Computed values

Formula & Symmetry & Functional & Valence-band spin splitting [meV] & Coefficient α of the SOC-induced valence-band spin splitting [eV Å] & Conduction-band spin splitting [meV] & CB spin-splitting coefficient α [eV Å] \\
\hline
C6H5N3O4 & P-1 & r2SCAN+SOC & 0.00 & 0.00 & 0.00 & 0.00 \\
Hg$_2$ZnS$_3$ & P3m1 & r2SCAN+SOC & 0.00 & 0.10 & 0.00 & 0.13 \\
K$_5$ScO$_4$ & Pmmn & r2SCAN+SOC & 0.00 & 0.00 & 0.00 & 0.00 \\
KNa$_2$RhF$_6$ & P2$_1$/c & r2SCAN+SOC & 0.00 & 0.00 & 0.00 & 0.00 \\
Ca$_2$(Se$_2$O$_5$)(SeO$_3$) & P-1 & r2SCAN+SOC & 0.00 & 0.00 & 0.00 & 0.00 \\
C$_{11}$H$_9$Cl$_2$NO$_6$ & P-1 & r2SCAN+SOC & 0.00 & 0.00 & 0.00 & 0.00 \\
Ba$_4$La$_2$Ti$_3$Nb$_2$O$_{18}$ & R-3m & r2SCAN+SOC & 0.00 & 0.00 & 0.00 & 0.00 \\
K$_6$SrBr$_8$ & Fm-3m & r2SCAN+SOC & 0.00 & 0.00 & 0.00 & 0.00 \\
Li$_5$SbO$_4$ & P2$_1$/m & r2SCAN+SOC & 0.00 & 0.00 & 0.00 & 0.00 \\
Rb$_3$PaS$_4$ & Cmmm & r2SCAN+SOC & 0.00 & 0.00 & 0.00 & 0.00 \\
Rb$_5$ClF$_4$ & C2/m & r2SCAN+SOC & 0.00 & 0.00 & 0.00 & 0.00 \\
Ag$_2$Te$_4$O$_{11}$ & P-1 & r2SCAN+SOC & 0.00 & 0.00 & 0.00 & 0.00 \\